monolayer MoSe2 on Ti(10-10) by r2SCAN+rVV10 (remark: the sheet didn't stay whole) → work of separation without relaxation 2.558 J m⁻², interlayer spacing at the contact 1.847 Å, WF of the contact 3.968 eV, shift of the vacuum level caused by the 2D overlayer 0.676 eV
Ni(111) bonded to Al$_{2}$O$_{3}$(0001) (corundum type) by r2SCAN+rVV10 → metal–substrate distance 1.93 Å
Ge(110) contacted by Mo$_{3}$Os by r2SCAN → interfacial energy γ 1.10 J m⁻²
LiRhO$_{2}$(0001)/Si$_{3}$Ge(210) [diamond structure (310)] heterojunction by r2SCAN+rVV10 with HSE06 band edges → valence band offset of LiRhO$_{2}$ with respect to Si$_{3}$Ge -1.64 eV, conduction band offset of LiRhO$_{2}$ with respect to Si$_{3}$Ge 0.92 eV
amorphous Sc$_{0.6}$Ga$_{0.4}$O$_{1.5}$ gate dielectric on 4H-SiC by r2SCAN with hybrid band edges (remark: a learned potential made the glass) → VBO (barrier for holes from 4H-SiC into Sc$_{0.6}$Ga$_{0.4}$O$_{1.5}$) 2.172 eV
vertical MoSSe/HfSe$_{2}$ heterostructure of monolayers by r2SCAN+rVV10 → interlayer binding energy per unit area 15.67 meV Å⁻², d$_{int}$ 3.507 Å, interface dipole energy -0.049 eV
interface of La$_{0.5}$Y$_{0.5}$GaO$_{3}$ with PbTiO$_{3}$ grown on SrTiO$_{3}$(001) by a dielectric-dependent hybrid with spin–orbit coupling (remark: this method failed a lab check: barrier for electrons) → conduction band offset of PbTiO$_{3}$ with respect to La$_{0.5}$Y$_{0.5}$GaO$_{3}$ -2.159 eV
Cd(0001) bonded to TiO$_{2}$(101) (rutile type) by r2SCAN+rVV10 → metal–substrate distance 2.32 Å
cubic CdSe(110)/GdAlO$_{3}$(001) junction by r2SCAN+rVV10 → work of separation per unit area 0.66 J m⁻², d$_{min}$ (film–substrate) 2.20 Å, interface dipole potential 0.49 eV
TiAl(101) bonded to TaN(110) (rock salt type) by r2SCAN+rVV10 → metal–substrate distance 2.07 Å
CuAu(101) bonded to paratellurite-structured TeO$_{2}$(100) by r2SCAN+rVV10 (remark: this method failed a lab check: a work of adhesion's change between two substrates) → interface separation energy 0.39 J m⁻², W$_{adh}$ (upper limit 2 × metal surface energy) 0.39 J m⁻², contact angle θ 136 deg
NiSb$_{2}$(110)/KPrTe$_{2}$(0001) junction by r2SCAN+rVV10 → d$_{min}$ (film–substrate) 3.30 Å, interface dipole potential 2.40 eV